K2NaLaBr6 (space group P21/c) | r2SCAN+rVV10 | density-of-states mass of conduction electrons 40 m₀ | effective density of states in the conduction band at 300 K 6.3e+21 cm⁻³ | energy separation between the two lowest conduction bands 0.00 eV | m_h* 7.6 m₀ | density-of-states mass m_d* for holes 9.7 m₀ | VB effective density of states at 300 K 7.6e+20 cm⁻³